DFT results

L12-ordered AgAu3 | r2SCAN meta-GGA | bulk modulus B: 140 GPa
Pd2Be (I4/mmm, tetragonal) | r2SCAN meta-GGA | enthalpy of formation: -0.5 eV atom⁻¹
(0 1 0)-oriented Ag2MgSiS4 surface (Pc, monoclinic) | r2SCAN meta-GGA | surface energy σ: 0.4 J/m2
Ba3TaAs3O (Pnma), Os on Ta's site | r2SCAN+rVV10, against HSE06's band edges | EC − ED: 0.79 eV | defect acceptor level above the valence band edge: 0.98 eV | depth of the defect's deepest level from the nearer band edge: 0.79 eV | peak emission energy Eem of the defect: 0.59 eV | classical barrier for nonradiative carrier capture: 0.33 eV
(1 0 0)-oriented Mg2CdSe3 surface (Cmc21, orthorhombic) | r2SCAN meta-GGA | surface energy σ: 0.4 J/m2
(1 0 0)-oriented Cd2Ge2SbP3 surface (C2, monoclinic) | r2SCAN+rVV10 | surface energy σ: 0.8 J/m2
AgMgGaTe3 (P-4, tetragonal) | HSEsol | volume: 31 Å³ per atom
Fe15NiP64 (C2) | r2SCAN meta-GGA | shear elastic modulus: 125 GPa | modulus of elasticity in tension: 290 GPa